1. MgZn2O3 (P3m1, trigonal), neutral Mg vacancy defect (Vac(Mg)) (site 2 of 2), supercell size: 36 atoms: DFT-LDA (remark: doubtful: the moment doesn't fit the electron count, so bands are partly filled on this k-mesh) net spin moment of the cell 1.832 μB, largest spin moment on one atom 0.363 μB
2. Cd2Zn3S3Te2 (R3m, rhombohedral), Sb atom occupying a Te lattice site (Sb(Te)) (site 2 of 2), 1 out of 8: optB86b-vdW (remark: doubtful: the moment doesn't fit the electron count, so bands are partly filled on this k-mesh) net spin moment of the cell 0.556 μB, largest spin moment on one atom 0.115 μB